Calculated properties

Crystal & Space group & System & Functional & Remark & ¹⁴N HFC principal value A$_{ii}$ (lowest in magnitude) [MHz] & ¹⁴N HFC principal value A$_{ii}$ (second largest in magnitude) [MHz] & Largest-magnitude principal value of the ¹⁴N hyperfine tensor [MHz] & Core spin-polarisation contribution to the ¹⁴N Fermi contact term [MHz] \\
\hline
α-GaN & - & Fe$_{\mathrm{Ga}}$–O$_{\mathrm{N}}$ center, charge +1, spin 5/2, about Cs symmetry, nucleus: N with 1 Fe at 1.94 Å and 3 Ga at 1.95 to 1.96 Å, 1.94 Å from the atom with the most spin, mean of 2 alike & HSE06 & - & 3.51 & 3.70 & 6.74 & -1.77 \\
2H-AlN & - & Mg$_{\mathrm{Al}}$–Zn$_{\mathrm{Al}}$ center, charge -1, spin 1/2, about Cs symmetry, nucleus: N with 2 Al at 1.86 Å, 1 Mg at 2.05 Å and 1 Zn at 2.11 Å, with the most spin & HSE06 & - & -14.5 & -14.9 & 76.8 & -30.3 \\
monoclinic HfO2 & P21/c & La on Hf's site next to N on O's site, charge -1, spin 1/2, on the O site with 4 Hf at a mean 2.20 Å, about C1 symmetry, nucleus: N with 3 Hf at 2.17 to 2.24 Å and 1 La at 2.42 Å, part of the defect and with the most spin & HSE06 & this charge is never the stable one & -16.8 & -17.4 & 93.2 & -37.4 \\
β-Si3N4 & P63/m & Hg on Si's site, charge -1, spin 1/2, about Cs symmetry, nucleus: N with 2 Si at 1.66 Å and 1 Hg at 2.07 Å, 3.19 Å from the atom with the most spin & HSE06 & - & 8.61 & 8.76 & 24.3 & -4.88 \\
ordered Hf$_{0.5}$Zr$_{0.5}$O$_{2}$ & Pc & Al$_{\mathrm{Zr}}$–N$_{\mathrm{O}}$ center, polar orthorhombic phase, Hf and Zr in alternate (001) planes, charge -1, spin 1/2, on the O site with 1 Hf and 2 Zr at a mean 2.11 Å, about C1 symmetry, nucleus: N with 1 Al at 1.97 Å, 1 Hf at 2.22 Å and 1 Zr at 2.25 Å, part of the defect and with the most spin & HSE06 & - & -15.0 & -15.8 & 98.3 & -38.7 \\
diamond (C) & - & Be$_{\mathrm{C}}$–N$_{\mathrm{C}}$ center, charge 0, spin 1/2, about Cs symmetry, nucleus: N with 3 C at 1.50 to 1.51 Å and 1 Be at 1.62 Å, part of the defect, 2.75 Å from the atom with the most spin & HSE06 & - & -0.67 & -1.73 & -1.88 & -0.17 \\
h-BN & P63/mmc & N on B's site next to interstitial H, at the measured lattice, charge -2, spin 1/2, about C1 symmetry, nucleus: N with 1 N at 1.35 Å and 2 B at 1.50 to 1.56 Å, part of the defect and with the most spin & HSE06 & - & -2.76 & -3.68 & 83.3 & -28.6 \\
ZrSiO$_{4}$ & I4$_{1}$/amd & N$_{\mathrm{O}}$–N$_{\mathrm{O}}$ center, charge +1, spin 1/2, about C1 symmetry, nucleus: N with 1 N at 1.36 Å, 1 Si at 1.78 Å and 1 Zr at 2.16 Å, part of the defect and with the most spin & HSE06 & a lower, rearranged state exists & -1.88 & -2.98 & 89.3 & -30.3 \\